DFT results

formula; system; functional; remark; In 3d BE shift vs. mean In BE of the defect-free film [eV]
amorphous InGaZnO4; "In atom (neighbours O at 2.05, 2.08, 2.14, 2.14 and 2.21 Å; nearest metal Ga at 2.93 Å), defect-free, quenched sample 4"; LAK ΔSCF on r2SCAN geometries; "not checked against measurements; a learned potential made the glass"; -0.39